Calculated properties

At the r2SCAN+U+rVV10 level, AgMn₅I₁₂ [C2/m, monoclinic] shows a mean Bader charge (Ag) of 0.43 e, a mean Bader charge (Mn) of 1.21 e and a mean Bader charge (I) of -0.54 e.
According to DFT (r2SCAN), Ca₂Zn₃Ga [Cm, monoclinic] has a mean Bader charge (Ca) of 1.36 e, a mean Bader charge (Zn) of -0.62 e and a mean Bader charge (Ga) of -0.85 e.